Ba₂CdB₂O₆(100) surface in C2/m, film 12.7 angstroms in thickness by r2SCAN+D3(BJ)+SOC => CBM depth below vacuum 1.06 eV
CuSnSbSe₃(010) surface in P2₁/m, film 10.0 angstroms in thickness by HISS => CBM depth below vacuum 4.37 eV
ZnSnAsSb(010) surface in Cc, film 12.9 angstroms in thickness by HISS+SOC => CBM depth below vacuum 4.31 eV
BaCdBiF in P4/nmm, (100) surface, 9.3 Å film by DFT-PBEsol => CBM depth below vacuum 2.47 eV